(001)-oriented polar orthorhombic Hf₀.₅Zr₀.₅O₂ (space group Pca2_1) between short-circuited titanium-terminated TiN(111) electrodes, 8 cation planes thick, ordered alloy, rock-salt TiN strained to fit the film, abrupt single-domain model, polarization counted from cubic fluorite, with Pt in place of the metal of the electrode's first plane at its top interface, polarized away from the top interface, at the interface that the polarization points toward / r2SCAN+rVV10 (remark: not checked against measurements; an electrode reconstructed; the film became distorted at an interface; the film reconstructed here) / interface distance d from the film's terminal cations to the electrode's first atomic layer 2.67 Å / buckling of the first electrode layer 0.17 Å / net Bader charge on the half of the electrode adjacent to the interface 7.00 e/nm² / ⟨q_Bader⟩ of the film's outermost O atoms -1.42 e / greatest out-of-plane protrusion of the film's O atoms past its interfacial cation layer 1.59 Å